Computed values

crystal & space group & system & method & result \\
\hline
Ca₃SiO & No. 74 & V(Si) (q = 0) center, under silicon-rich conditions & r2SCAN & E_f (unrelaxed) 3.49 eV; change in net magnetic moment 0.0 Bohr magnetons \\
Bi₂O₂Se & No. 139 & V(Bi) (q = 0) center, under bismuth-rich conditions & r2SCAN & E_f (unrelaxed) 5.66 eV \\
La₂Mn₂O₃Se₂ & No. 139 & V(O) (q = 0) center, 2a site (0, 0, 0), O-rich conditions & r2SCAN & E_f (unrelaxed) 5.06 eV; change in net magnetic moment 0.0 Bohr magnetons \\
BiIn₂S₄ & No. 126 & V(S) (q = 0) center, under sulfur-rich conditions & r²SCAN+rVV10 & E_f (unrelaxed) 2.87 eV; change in net magnetic moment 0.0 Bohr magnetons \\
IrIn₃ & No. 62 & V(In) (q = 0) center, 8d (0.17, 0.55, 0.86), In-rich chemical potentials & r2SCAN & E_f (unrelaxed) 1.85 eV; change in net magnetic moment 0.0 Bohr magnetons \\
BaCu(CO₃)F₂ & No. 57 & V(Cu) (q = 0) center, under copper-rich conditions & r2SCAN & E_f (unrelaxed) 4.69 eV; change in net magnetic moment 1 Bohr magnetons \\
Ge₂SeS & No. 26 & V(Ge) (q = 0) center, 2a site (0, 0.11, 0), Ge-rich conditions & r²SCAN+rVV10 & E_f (unrelaxed) 1.85 eV; change in net magnetic moment 0.0 Bohr magnetons \\
RbKS & Pnma & neutral S vacancy, S-rich & r²SCAN+rVV10 & E_f (unrelaxed) 4.77 eV; change in net magnetic moment 0.0 Bohr magnetons \\
Y₂Rh₃Sn₅ & No. 36 & V(Sn) (q = 0) center, 4a site (0, 0.21, 0.24), Sn-rich conditions & r2SCAN & E_f (unrelaxed) 2.16 eV; change in net magnetic moment 0.0 Bohr magnetons \\
BiInS & C2/m & neutral Bi vacancy, Bi-rich & r²SCAN+rVV10 & E_f (unrelaxed) 2.05 eV; change in net magnetic moment 1 Bohr magnetons \\
inverse perovskite Ba₃GeO & No. 62 & V(O) (q = 0) center, under oxygen-rich conditions & r²SCAN+rVV10 & E_f (unrelaxed) 6.84 eV; change in net magnetic moment 0.1 Bohr magnetons \\
NaOsO₃ & No. 62 & V(Na) (q = 0) center, under sodium-rich conditions & r2SCAN & E_f (unrelaxed) 3.44 eV \\
monoclinic BaIrO₃ & No. 12 & V(Ir) (q = 0) center, 4i site at (0.42, 0, 0.33), Ir-rich conditions & r2SCAN & E_f (unrelaxed) 3.86 eV; change in net magnetic moment 2.5 Bohr magnetons \\
Ba3Si6O9N4 & P3 & neutral O vacancy, site 3d at 0.39 0.02 0.92, O-rich & r2SCAN & E_f (unrelaxed) 6.15 eV; change in net magnetic moment 0.0 Bohr magnetons \\